Calculated properties

amorphous In-Ga-Zn oxide (In:Ga:Zn = 1:1:4), O atom (neighbours Ga at 1.86 Å (which has 4 O), Zn at 1.93 Å (4 O), In at 2.13 Å (3 O); 2.64 Å from the defect) at an O vacancy (charge 0; the missing O was bonded to 1 In and 2 Zn; nearest metals Zn at 1.6 Å, Zn at 1.7 Å, In at 1.8 Å, Zn at 2.8 Å and In at 3.0 Å) by r2SCAN with half a core hole (remark: such values missed their lab check; a learned potential made the glass) -> shift of the onset of the O K-edge absorption (relative to the same atom without the defect) -0.19 eV, shift of the centroid of the O K-edge absorption (relative to the same atom without the defect) -0.11 eV
non-crystalline In-Zn oxide of metal composition In:Zn = 2:1, In atom (neighbours O at 2.07, 2.10, 2.12, 2.20, 2.21 and 2.44 Å; nearest metal Zn at 3.08 Å), quenched, defect-free, sample ID 3 by r2SCAN ΔSCF (remark: not checked against measurements; a learned potential made the glass) -> core-level In 3d binding-energy shift (relative to its element's mean in the defect-free film) -0.41 eV
Ru_Si substitutional defect at the Σ5 (310)[001] symmetric tilt GB in CoSi₂ (fluorite), solute on the Si site 0.2 Å away from the interface plane, boundary area of 0.89 nm² per solute atom by r²SCAN (remark: not checked against measurements) -> segregation energy from a substitutional site in bulk CoSi2 (negative if bound) -0.80 eV
α-Al2O3 in R-3c, Ca on Al's site next to Zr on Al's site, charge -1, spin 1/2, about C3 symmetry, nucleus: Al with 6 O at 1.81 to 2.00 Å, 2.89 Å from the atom with the most spin, mean of 3 alike by DD-PBE0 on HSE06 geometries -> quadrupole coupling eQVzz/h of ²⁷Al 4.70 MHz, net spin on the atom (in its Voronoi cell) 0.002 electrons
a-In–Ga–Zn–O with cation ratio In:Ga:Zn = 1:1:2, O atom (bonded to 1 Ga and 3 Zn; 3.06 Å from the defect) at interstitial H (charge -1; as a hydroxyl; nearest metals Zn at 2.4 Å, Zn at 2.4 Å, Zn at 2.5 Å, Zn at 2.8 Å and In at 2.9 Å) by LAK on r2SCAN geometries (remark: such values missed their lab check; a learned potential made the glass; it may ionize in a larger cell; metals trap two of the electrons, and in HSE06 such forms are almost never as stable as charge +1; includes a lasting rearrangement of the glass) -> quadrupole coupling C_Q of ¹⁷O -1.22 MHz
zircon-type HfSiO₄, helium interstitial defect, at the energy minimum of the migration path by HSE06 (remark: not checked against measurements) -> lowest principal value of the elastic dipole (positive if it expands the crystal) (charge 0) 0.6 eV, middle principal value of the elastic dipole (positive if it expands the crystal) (charge 0) 2.3 eV, highest principal value of the elastic dipole (positive if it expands the crystal) (charge 0) 6.5 eV
Ni on Si's site near the interface of pseudomorphic Si0.75Ge0.25 on Si(001), d = 2.1 Å from interface 1 into Si₀.₇₅Ge₀.₂₅, NN: 4 Si by HSE06 (remark: one site in one model; one charge is only metastable) -> vertical level above valence band of Si0.75Ge0.25 (charge +1 to 0) -0.08 eV, relaxation energy after the vertical transition (charge +1 to 0) 0.10 eV, mass-weighted displacement ΔQ between the charge states (+1/0) 1.7 amu^½ Å
Cl diffusion along the Σ5 (310)[001] symmetric tilt grain boundary in bcc W by RPBE (remark: the same calculation in r2SCAN missed its lab check) -> activation energy including any defect formation (along [001]) 1.25 eV, activation energy including any defect formation (along [1-30]) 1.25 eV, activation energy in the easiest direction minus the bulk's -2.63 eV, activation energy in the easiest direction minus the bulk's, plus the segregation energy -4.49 eV
interstitial O near the orthorhombic Hf₀.₅Zr₀.₅O₂(100)/amorphous SiO₂ interface, 1.2 Å into amorphous SiO₂ from interface 1, bonded to 1 O + 1 Si at charge +2 and to 1 Hf + 1 Si at charge -2 by HSE06 (remark: one site in one model; a metastable level; not converged with the cell's size; this method missed its lab check; includes rebonding) -> vertical level above valence band of orthorhombic Hf0.5Zr0.5O2 (charge -1 to -2) 5.51 eV, relaxation energy after the vertical transition (charge -1 to -2) 3.55 eV, vertical level above valence band of orthorhombic Hf0.5Zr0.5O2 (charge -2 to -1) 0.26 eV, relaxation energy after the vertical transition (charge -2 to -1) 1.70 eV, mass-weighted displacement ΔQ between the charge states (-1/-2) 19.8 amu^½ Å
the aqueous cleavage of the Si-N bond of Si(OSiH3)3-NHSiH3 (a cluster model of silicon oxynitride) by H2PO4⁻, 3 further explicit waters, etchant at 1 mol/L, associative path by ωB97M-V/SMD//B3LYP-D4 (remark: this method missed its lab check; ωB97M-V's Si-N barriers are far below those from measured etch rates) -> Gibbs energy barrier at 25 °C (largest rise from the reactants or any minimum reached first) 65.3 kJ/mol, log10 of the Eyring rate per bond in s⁻¹ (25 °C, 1 mol/L of etchant) 1.4, log10 of the second-order Eyring rate constant per bond in L mol⁻¹ s⁻¹ (25 °C, dilute limit) 1.4
fluorinated monoclinic HfO₂(001), with 7.6 bridging F per nm², after replacing 3.8 O per nm² by 2 F each, reaction O(surface) + F2(g) → 2 F(surface) + 1/2 O2(g), 1.05 nm² surface cell by rev-vdW-DF2//r2SCAN+rVV10 (remark: not checked against measurements; the starting surface has a lower form) -> mean reaction energy (from zero up to this coverage) -4.59 eV
wurtzite GaN in P6₃mc, hexagonal, manganese-for-gallium substitution complexed with a hydrogen interstitial defect, charge 0, spin 5/2, about C3v symmetry, nucleus: H with 1 N at 1.01 Å and 1 Mn at 1.90 Å, part of the defect, 1.9 Å from the atom with the most spin by PBEsol on HSE06 geometries -> isotropic ¹H hyperfine coupling a -3.40 MHz, axial ¹H hyperfine coupling b (A∥ = a + 2b) 12.4 MHz, net spin on the atom (in its Voronoi cell) 0.139 electrons
Mo2C in Pbcn, V migration by the vacancy mechanism, on Mo's site, paired with a vacancy of Mo, axes a < c < b by optB86b-vdW on r2SCAN geometries (remark: the same calculation in r2SCAN missed its lab check; a structure wasn't relaxed in its final electronic state) -> activation energy of diffusion at a fixed vacancy concentration 2.52 eV
a-HfF₄, reaction Hf* + 4 F* + 4 H2(g) → Hf vacancy + HfH4(g) + 4 HF(g) at a top Hf atom (originally bonded to 6 F), 1.39 nm² surface cell by RPBE//r2SCAN+rVV10 (remark: r2SCAN+rVV10 missed its lab check on which materials etch; one site of one small amorphous model) -> overall reaction energy per atom removed 9.65 eV
non-crystalline Ga-Zn oxide of metal composition Ga:Zn = 2:1, O atom (bonded to 2 Ga and 1 Zn; 3.99 Å from the defect) at interstitial H (charge +1; as a hydroxyl; nearest metals Ga at 2.3 Å, Zn at 2.6 Å, Zn at 2.6 Å, Ga at 3.0 Å and Zn at 3.3 Å) by r²SCAN (remark: not checked against measurements; a learned potential made the glass; without the cell's charged background, about 0.2 eV higher per unit of positive charge; with the core hole its sign may differ) -> initial-state O 1s binding-energy shift (relative to its element's mean in the defect-free film) 0.33 eV, initial-state O 1s binding-energy shift (relative to the same atom without the defect) 0.32 eV
α-cristobalite SiO₂ (101) with a trimethylsiloxy grafting density of 2.4 nm⁻² and a surface OH density of 2.4 nm⁻², N atom (in NH; bonded to H, and to C and Si of the surface; accepting an H bond from O, donating an H bond to O) of reacted NH (turned into CH4N (with CH3 from the slab, on Si)), θ = 0.61 nm⁻² by HSE06 ΔSCF on r2SCAN+rVV10 geometries (remark: not checked against measurements; one of several forms of this termination; other products may be lower) -> core-level N 1s binding-energy shift (relative to N bonded to 3 H in gaseous NH3) -1.96 eV
NiCl₂(101̄4) with a single NiCl₂ unit added, reaction Ni(THF)2* + 2 Cl* → NiCl2(THF)2(g) at the added Ni atom (originally bonded to 4 Cl), 1.44 nm² surface cell by rev-vdW-DF2//r2SCAN+rVV10 (remark: not checked against measurements) -> desorption energy of the etch product 1.88 eV
Ge₄SeS₃ in P1̄, triclinic, niobium-for-germanium substitution, chemically ordered alloy, 2i site, 3 S neighbors, mean bond length 2.44 Å by DD-RSH-CAM -> distance from the Nb atom to its nearest neighbour, S (charge +2) 2.46 Å, displacement of the Nb atom from the lattice site (charge +2) 0.45 Å, distance from the Nb atom to its nearest neighbour, S (charge +1) 2.49 Å, displacement of the Nb atom from the lattice site (charge +1) 0.54 Å, distance from the Nb atom to its nearest neighbour, S (charge 0) 2.52 Å, displacement of the Nb atom from the lattice site (charge 0) 0.77 Å
wet-etch step in which H₃PO₄ in water breaks the Si-O bond of the SiO₂ cluster model Si(OH)₂F-OSi(OH)₃, no further explicit waters, etchant at 1 mol/L, associative path by LC-ωPBE-D3(BJ)/SMD//B3LYP-D4 (remark: this method missed its lab check) -> Gibbs energy of the product complex relative to the separated reactants (25 °C) 17.1 kJ/mol
layered hexagonal (held flat) GaN with Mg on 8.33% of the cation sites and Zr on 8.33% of the cation sites, clamped to the wurtzite phase's (0001) plane at +2% biaxial strain, one quasi-random Ga40Mg4Zr4N48 cell by GGA-PBEsol (remark: not checked against measurements) -> lattice constant a 3.301 Å, lattice constant c 4.811 Å
bare (110)-oriented RuO₂ surface, ordered monolayer of the carboxylic acid C7H6O2 (R-COOH → RCOO* + H*, R = phenyl, H* on a surface anion), 2.55 × 10¹⁴ molecules/cm², 1 per cell by rev-vdW-DF2 (remark: r2SCAN+rVV10's magnetism here may be an artefact; without spin, though the layer may be magnetic) -> mean number of bonds to the surface 2 per molecule, mean bond length from the molecule's O to the surface's Ru 2.09 Å
amorphous In-Zn oxide (In:Zn = 1:2), O atom (bonded to 1 In and 3 Zn; 2.72 Å from the defect) at interstitial H (charge +1; as a hydroxyl; nearest metals Zn at 2.4 Å, Zn at 2.4 Å, Zn at 2.5 Å, Zn at 2.6 Å and In at 2.6 Å) by r²SCAN (remark: such values missed their lab check; a learned potential made the glass) -> quadrupole coupling C_Q of ¹⁷O -1.86 MHz, field-gradient asymmetry η 0.19
amorphous In-Ga-Zn oxide (In:Ga:Zn = 10:1:1), In atom (bonded to 5 O at 2.07 to 2.28 Å), defect-free, quenched sample 5 by HSE06 on r2SCAN geometries (remark: such values missed their lab check, which had only other elements; a learned potential made the glass) -> quadrupole coupling C_Q of ¹¹⁵In 280 MHz
gaseous chd, name: 1,3-cyclohexadiene by binary-encounter-Bethe (BEB) theory on G0W0 levels//ωB97X-D3(BJ) (remark: not checked against measurements) -> total electron-impact ionization cross section at 10 eV 0.327 Å², total electron-impact ionization cross section at 12 eV 0.864 Å², total electron-impact ionization cross section at 15 eV 2.46 Å², total electron-impact ionization cross section at 20 eV 5.80 Å², total electron-impact ionization cross section at 30 eV 10.8 Å², total electron-impact ionization cross section at 50 eV 14.7 Å²
clean (010) face of orthorhombic NiSi (Pnma, shortest axis b), surface Si atom (bonded to 4 Ni and Si, and to Cl of the adsorbate; level with the adsorbate-free surface's top heavy atom) beside intact adsorbed GeCl4, θ = 0.89 nm⁻² by r2SCAN ΔSCF on r2SCAN+rVV10 geometries (remark: its lab check passed, but had no case like this; the thin slab distorts; the surface is metastable, as it has a lower form; partly dissociated, with a bond stretched by over 18%; at best metastable, as a reacted form is lower) -> core-level Si 2p3/2 binding energy (from the Fermi level, calibrated to one measured line) 99.97 eV, core-level Si 2p3/2 binding-energy shift (relative to the substrate's own line) 0.41 eV, initial-state part of the Si 2p3/2 shift (relative to the substrate's own line) 0.34 eV, final-state (screening) part of the Si 2p3/2 shift (relative to the substrate's own line) 0.07 eV
IrSi in Pnma, orthorhombic, vacancy-assisted antimony migration, Si-site species + V_Si pair, cell setting b < a < c, chemical-potential range cut off by elemental precipitation or spontaneous vacancies, stability against other compounds not imposed by optB86b-vdW on r2SCAN geometries (remark: the same calculation in r2SCAN missed its lab check; an upper bound; diffusion in real samples may be far faster) -> activation energy of diffusion with equilibrium vacancies (Ir-rich) 3.20 eV, activation energy of diffusion with equilibrium vacancies (Si-rich) 4.50 eV
Al₂SiO₅ (amorphous), reaction Si-O + HCl → Si-Cl + H-O of one molecule with one Si-O bond, one 1.61 Å bond taken as typical, in a 144° Si–O–Si linkage with 4 O on the attacked Si and 2 Si on the leaving-group O, reactant state with the molecule nearby by r2SCAN+rVV10 (remark: a learned potential made the glass; other bonds change too) -> Bader charge of the attacked Si 3.25 e, Bader charge of the leaving O -1.64 e, Bader charge of the molecule's Cl -0.68 e, Bader charge of the transferred H 0.57 e
TaC in Fm3̄m, cubic, suspended (111)-oriented film, 2.97 nm in thickness,, 23 atomic planes, both outermost planes Ta, [12̄1] transport at 300 K by r²SCAN (remark: not checked against measurements) -> ballistic conductance per width 19.0 G₀/nm, ballistic conductance per cross-sectional area 0.497 ×10¹⁵ S/m², ratio to the bulk's ballistic conductance per area 0.449, ratio to the bulk's conductivity (at the same constant relaxation time) 0.298
ZrO₂:(Ca,Ta) in the polar Pca2₁ phase, on 6.25% and 12.5% of cation sites respectively, unstressed, one Zr₂₆Ta₄Ca₂O₆₄ special quasi-random structure, single-domain, long axis labelled 1, positive 3 along the polarization relative to the fluorite parent phase by r²SCAN (remark: not checked against measurements) -> piezoelectric constant e33 -1.43 C/m², piezoelectric constant e31 -2.10 C/m², piezoelectric constant e32 -1.85 C/m², piezoelectric constant e15 -0.21 C/m², piezoelectric constant e24 1.04 C/m²
In3AlAs4 in P-43m, Bi on Al's site, an ordered alloy by r2SCAN+rVV10 with HSE06 band edges (remark: a charge may not be stable) -> highest stable charge 2 e
WS₂, primary knock-on tungsten atom, 2H phase, one run with a 15.7 eV PKA bonded to 6 S atoms, 150-atom cell at 0 K, r2SCAN+rVV10 lattice constants, PKA launched ~3° off [0001] and 48° from the vector to a bonded neighbour, aimed 0.2 Å wide of the S atom 4.7 Å in front by r2SCAN molecular dynamics -> kinetic energy of the struck atom (at 10.93 fs) 13.10 eV, kinetic energy of the struck atom (at 13.96 fs) 11.76 eV, kinetic energy of the struck atom (at 20.58 fs) 8.86 eV, kinetic energy of the struck atom (at 28.28 fs) 6.35 eV, kinetic energy of the struck atom (at 45.9 fs) 3.54 eV, kinetic energy of the struck atom (at 61.82 fs) 2.22 eV
the reaction MoH2(EtCp)2* + O* → MoH2(EtCp)* + cyclo[C(CH2CH3)(O)CHCHCHCH]* on Mo(110) precovered with 9.1 O per nm², 1.75 nm² cell by RPBE//rev-vdW-DF2 (remark: an adsorbate's ring lies on the surface, and has nearly left its metal; the barrier may be too low, as DFT didn't follow the whole path; DFT didn't follow the whole path) -> activation barrier from the separately adsorbed reactants 1.99 eV